Simulation summary

- GaFe6 (R-3m): r2SCAN+rVV10 ΔEf -0.08 eV per atom
- W3Se5S (C2/m): r2SCAN+rVV10 ΔEf -0.66 eV per atom